First-principles data

PET-OMat-S (machine-learned potential) run on GeBiSbTe₄ [P2] finished: V/N = 34 A^3/atom
PBEsol run on ordered W₀.₅Mo₀.₅O₃ [P4/nmm], N atom occupying an O lattice site (next to 1 Mo), 1 in 24 finished: unit-cell edge length a = 5.303 angstrom, cell length c = 7.970 angstrom, average nearest-neighbor distance at the doped site = 1.716 angstrom, ΔV_atom/V_atom = 0.485 %
r2SCAN+rVV10 run on TiSnS₃Se [P3m1], Sb atom occupying a S lattice site (site 1 of 3), under +1.6% of biaxial strain in the (0001) plane, 1 in 12 (remark: doubtful: it includes the strain energy of another functional's geometry) finished: substitution energy = 2.4 eV
PBEsol run on Li₃NbS₄ [P4̄3m] finished: V/N = 28 A^3/atom
PBE run on orthorhombic Cu₂GeSe₃ finished: ΔEf = -0.3 eV atom⁻¹; vs expt.: formation enthalpy -173.9 kJ/mol (298 K, EMF)
PBEsol run on ordered In₀.₅Ga₀.₅N [P4̄m2], neutral In vacancy, 32-atom cell finished: mean outward relaxation of the nearest neighbours around the defect = 0.122 angstrom, greatest distance moved by any host atom = 0.143 angstrom
r2SCAN run on ordered Cs₀.₅Na₀.₅F(112̄0) [R3̄m], 9.5 Å film finished: EA = 0.5 eV
MACE-MPA-0 (machine-learned potential) run on ordered MoAs₀.₅P₀.₅ [Pmn2₁] finished: min. optical phonon freq. at Γ (imag. as negative) = 121.3 cm^-1
PBE run on rock-salt LaSb finished: DOS within ~0.2 eV of EF = 0.145 states/eV per atom
PBEsol run on Mg2SnSiN4 [I-4], (100) surface, 4.7 Å film finished: VBM depth below vacuum = 4.4 eV
PBEsol run on ZrPtSi₂(100) [Pmn2₁], 8.1 Å film finished: DOS within ~0.2 eV of EF = 0.358 states/eV per atom
AM05 run on PtNiSi2 [Pmc21], neutral Ni vacancy, 32-atom cell finished: DOS within ~0.4 eV of EF = 0.268 states/eV per atom
PBEsol run on ordered AlP₀.₅As₀.₅ [P4̄m2], neutral O in an interstitial position, 32-atom cell finished: greatest distance moved by any host atom = 0.436 angstrom
LDA run on α-quartz GeO₂(0001), 7.5 Å film finished: γ_surf = 1.0 J m-2
WC run on Sn₂Pb₂Se₃S [I4/mmm] (remark: doubtful: it includes the strain energy of another functional's geometry) finished: mixing energy relative to SnPbSe₂ and SnPbS₂ in the P4/mmm structure = 4.129 meV/atom
r2SCAN run on Pt₃CuAl₄ [R3], neutral Cu vacancy, 32-atom cell, from the pure elements finished: defect formation enthalpy ΔHf = 0.2 eV
HSE06@PBE run on Cd3Se2S [Cmc21], (010) surface, 7.4 Å film finished: VBM depth below vacuum = 6.4 eV
LDA run on L12 Ni₃Fe(111) [Pm3̄m], 8.2 Å film finished: vacuum work function = 5.1 eV
PBEsol run on Mg₆SbPAs₂ [Fmm2] finished: V/N = 24 A^3/atom
SevenNet-l3i5 (machine-learned potential) run on ordered Hf₀.₃₇₅Ti₀.₆₂₅Si [Pm] finished: bulk elastic modulus = 148 GPa
PBE+D4 run on InSe [R3m], atomically thin sheet, 2 layers finished: cleavage energy = 0.3 J m-2
PBE+SOC run on AuBe(001) [P2₁3], 9.3 Å film finished: DOS within ~0.2 eV of EF = 0.254 states/eV per atom
PBE run on Pt3SSe3Te2 [P3m1], neutral Pt vacancy (next to 6 Se), 36-atom cell, from the pure elements (remark: doubtful: it includes the strain energy of another functional's geometry) finished: defect formation enthalpy ΔHf = 2.4 eV
PBEsol run on NaBH4 [P42/nmc], (001) surface, 8.7 Å film finished: EA = 0.9 eV